First-principles data

Task: estimate the LDA result for a nanosheet of TlGaS2 (remark: doubtful).
Answer: ionization energy 6.66 eV

Q: What does PET-OMAD-S (machine-learned potential) give for SnSi7C8 [P3m1, trigonal]?
A: The lowest optical phonon frequency at Γ (imaginary shown as negative) is 73.40 cm⁻¹.

Task: estimate the PBEsol result for C5Si [P-3m1, trigonal].
Answer: volume 7.2 A^3/atom

Task: estimate the vdW-DF-cx result for Rb2Ni3S4 [Fmmm] (-0.75% uniaxial strain along [010]) (remark: doubtful).
Answer: hole effective mass (harmonic mean over directions) 2.102 m0

Q: What does PBE give for MoReS2Se2 [P-6m2, hexagonal]?
A: The electronic density of states near the Fermi level (within about 0.2 eV) is 0.385 states/eV per atom.

Task: estimate the r2SCAN result for Cs2LiMoF6 [Fm-3m, cubic].
Answer: largest local magnetic moment (spin contribution) 2.500 μ_B

Q: What does r2SCAN+rVV10 give for Zn2SSe [P-4m2]?
A: The calculated bandgap energy is 1.97 eV.

Q: What does PBEsol give for LiMg2 [P63/mmc, hexagonal] (+2% uniaxial strain along [0001]) (remark: doubtful)?
A: The electronic density of states near the Fermi level (within about 0.2 eV) is 0.388 states/eV per atom.